Simulation summary

When ScSbO3 (P-31c) is calculated with r2SCAN, the ρ_calc is 4.18 g/cm³, the decomposition energy (negative if stable) is 32 meV per atom and the E_coh per atom is 5.62 eV/atom.
We ran r2SCAN on ZrSi7 (Cmcm, orthorhombic) and found that its E_form is -0.11 eV/atom.